orthorhombic AgNi₃ in Pmm2 by DFT (PBEsol) -> mean density of states in a window of roughly ±0.2 eV centred on EF 1.533 states/eV per atom, mean Fermi speed 1.801 10⁵ m/s, DOS spin polarization near EF -76.49 %, G_VRH 57.63 GPa, Young's modulus E in the Hill approximation 156.5 GPa, largest atomic spin magnetic moment 0.606 μ_B